{"formula": "hydrogen interstitial close to the amorphous HfO2/amorphous In3GaZn2O8 interface", "case": "1.7 Å into the amorphous HfO2 from interface 1, bonded to 1 O at charge +1, bonded to 1 In + 1 Zn at charge -1", "xc": "DFT-r2SCAN", "remark": "one site in one model; one charge is only metastable; its depth differs with its charge; the same calculation in HSE06 missed its lab check", "thermodynamic charge-state transition energy (+1/-1) measured from the valence band top of amorphous In3GaZn2O8 [eV]": 2.03}